wurtzite ZnO (P63mc), Cu on Zn's site next to Li on Zn's site, charge -1, spin 1/2, about Cs symmetry, nucleus: Zn with 4 O at 1.95 to 1.98 Å, 3.25 Å from the atom with the most spin by DD-PBE0 on HSE06 geometries (remark: the isotropic part lacks core polarization) → a_iso(⁶⁷Zn) 1.49 MHz, Zn-67 anisotropic HFCC A_dip (A∥ = A_iso + 2A_dip) 0.35 MHz